Task: estimate the rev-vdW-DF2 result for a (100) slab of CuIr2Ta (I4/mmm) (d_slab = 5.9 Å).
Answer: DOS near E_F (about ±0.2 eV) 0.758 states/eV per atom

Q: What does r2SCAN+SOC give for the (100) surface of BaPd2Ag4 (I4/mmm) (7.0 Å film)?
A: The WF is 3.74 eV.